Computed values

formula  case  functional  remark  net W loading per cycle at T = 100 °C [atoms/nm²]  net W loading per cycle at T = 200 °C [atoms/nm²]  net W loading per cycle at T = 300 °C [atoms/nm²]
W thermal ALD on W(110) with WOF4 as the precursor and CH3OH as the co-reactant  doses: 10 Pa for 2 s then 100 Pa for 10 s, with 5 s purges  a mean-field microkinetic model on rev-vdW-DF2 (worse than guessing on published processes)  this model missed its lab check; saturation is unsure, as dense layers rebuild the surface; no growth of W, with solid C favoured; that may be false, as this functional puts deposition too far uphill  0.00  0.00  0.00